Computed values

compound	space group	system	lab value	method	result
CrTe$_{2}$	-	nanosheet	-	r2SCAN	DOS near E$_{F}$ (about ±0.2 eV) 0.425 states/eV per atom; spin polarization near the Fermi level 48.36 %; largest single-site spin moment (m$_{max}$) 3.101 Bohr magnetons
Pt2Ti3Si4	P3m1	-	-	HISS	DOS near E$_{F}$ (about ±0.2 eV) 0.547 states/eV per atom
ordered NiSi$_{0.25}$Ge$_{0.75}$	Pm, no. 6	-1.5% biaxial strain parallel to (010)	-	PBEsol	DOS near E$_{F}$ (about ±0.2 eV) 0.264 states/eV per atom; average of the two in-plane principal stresses (tension taken as positive) -2.338 GPa
AgPdZrMg	F$\bar{4}$3m, no. 216	at the lattice parameters of MgZrPdZn	-	vdW-DF-cx	DOS near E$_{F}$ (about ±0.2 eV) 0.759 states/eV per atom; mean carrier speed at the Fermi energy 4.027 10⁵ m/s
Ti2Ni3	Cmcm	+3% uniaxial strain along [100]	-	PBEsol	DOS near E$_{F}$ (about ±0.2 eV) 0.792 states/eV per atom; E$_{strain}$ 7.049 meV atom⁻¹; σ$_{uniaxial}$ (tensile > 0) 5.910 GPa
Al$_{6}$CuIr$_{3}$	P3m1, no. 156	-	-	LDA	DOS near E$_{F}$ (about ±0.2 eV) 0.400 states/eV per atom
VSn$_{2}$Se$_{4}$Te$_{2}$	P3m1, no. 156	-	-	rev-vdW-DF2	DOS near E$_{F}$ (about ±0.2 eV) 0.480 states/eV per atom
ReMoS$_{4}$	P$\bar{6}$m2, no. 187	P = 1.5 GPa	-	LDA	DOS near E$_{F}$ (about ±0.2 eV) 0.623 states/eV per atom; largest single-site spin moment (m$_{max}$) 0.000 Bohr magnetons
Ga$_{4}$Pd$_{2}$Sc	R$\bar{3}$m, no. 166	-	-	PBEsol	DOS near E$_{F}$ (about ±0.2 eV) 0.332 states/eV per atom; G$_{VRH}$ 34.72 GPa; polycrystalline Young's modulus (Hill) 94.66 GPa; elastic stiffness coefficient c$_{11}$ 182.0 GPa; elastic stiffness coefficient c$_{12}$ 99.66 GPa; elastic stiffness coefficient c$_{13}$ 76.29 GPa
NiCa$_{2}$N$_{2}$	C2/m, no. 12	uniaxial [010] strain of +0.5%	-	LDA	DOS near E$_{F}$ (about ±0.2 eV) 0.413 states/eV per atom
W$_{7}$Ti$_{2}$	P$\bar{3}$m1, no. 164	uniaxial [1$\bar{1}$00] strain of +2.4%	-	MS0	DOS near E$_{F}$ (about ±0.2 eV) 0.673 states/eV per atom
ZrV$_{2}$S$_{4}$Te$_{2}$	P$\bar{3}$m1, no. 164	-	-	LDA	DOS near E$_{F}$ (about ±0.2 eV) 0.570 states/eV per atom; spin polarization near the Fermi level 61.34 %; largest single-site spin moment (m$_{max}$) 1.038 Bohr magnetons
Pb$_{4}$Ni$_{3}$Pt$_{2}$	P3m1, no. 156	P = 6 GPa	-	HSE06	DOS near E$_{F}$ (about ±0.2 eV) 0.351 states/eV per atom
full-Heusler Co$_{2}$MnSi	-	-	ordered moment = 3.6 μB (L21, for Mn)	r2SCAN	DOS near E$_{F}$ (about ±0.2 eV) 0.279 states/eV per atom; mean carrier speed at the Fermi energy 5.636 10⁵ m/s; spin polarization near the Fermi level 99.04 %; largest single-site spin moment (m$_{max}$) 3.149 Bohr magnetons
Pb$_{3}$SiC	Cm, no. 8	-	-	PBEsol	DOS near E$_{F}$ (about ±0.2 eV) 0.285 states/eV per atom
Co$_{2}$TaSc$_{2}$	Cmmm, no. 65	-	-	r2SCAN+rVV10	DOS near E$_{F}$ (about ±0.2 eV) 1.032 states/eV per atom